- MgBeSi₂P₄ (I4̄): GLLB-SC electron effective mass 0.39 electron masses
- Hf₂MoIn (P4/mmm), at 2 GPa: r²SCAN (remark: without LO-TO splitting) highest zone-center phonon 202 cm⁻¹